Calculated properties

formula	space group	case	theory	orientationally averaged κph at T = 300 K from the BTE with MLIP force constants [W/m-K]	highest principal lattice thermal conductivity at 300 K from the Peierls–Boltzmann equation with a machine-learned force field [W/m-K]	lattice contribution to the thermal conductivity at 300 K, minimized over direction (Boltzmann equation, ML interatomic potential) [W/m-K]	ratio of maximum to minimum directional lattice thermal conductivity at 300 K from the Boltzmann transport equation with a machine learning interatomic potential	isotropic average of κl at 300 K in the absence of isotopic disorder (MLFF-based Boltzmann transport calculation) [W/m-K]	average phonon broadening relative to mode frequency at 300 K from the BTE with a machine-learning force field [%]
Ag2Ga2TeS3	C2	temperature: 300	Boltzmann equation in PET-MAD, on a structure that the potential relaxed and DFT didn't	0.68	0.74	0.65	1.14	0.68	4.43